Sn2Ge2SSe3 (Pm) was studied in mBJ, where its calculated band gap equals 0.9 eV. Within HSE06 hybrid DFT, a freestanding sheet of Mg2SiSe6S (-0.75% biaxial strain in its plane) (remark: doubtful: the cells may differ in a second way, such as a distortion that only some of them made, so their differences needn't come from the stated change) is found to have a calculated band gap of 1.8 eV. Within HSE06@PBE, MgCdSe2 (R3m) (on the lattice of MgZnSe2) is found to have a calculated band gap of 2.5 eV. zincblende BP (+1.5% uniaxial strain along [111]) was studied in GW (G0W0@PBE), where its calculated band gap equals 1.9 eV. Measurements on unstrained BP (F-43m) find a band gap of 2.0 eV (298 K). Lu2Ge2O5 (P-3m1) was studied in PBE0@PBE, where its calculated band gap equals 2.2 eV. Within GW (G0W0@PBE), 4H-SiC (P63mc) (+1% biaxial strain in the (0001) plane, other dimensions held) is found to have a calculated band gap of 3.1 eV. Measurements on unstrained SiC (4H, P63mc) find a band gap of 3.26 eV (indirect). Al3V3N8 (R-3m) (-4.5% biaxial strain in the (0001) plane, other dimensions held) was studied in DFT (PBE), where its calculated band gap equals 0.3 eV. YScIn2N4 (P2/m) was studied in r2SCAN meta-GGA, where its calculated band gap equals 2.4 eV.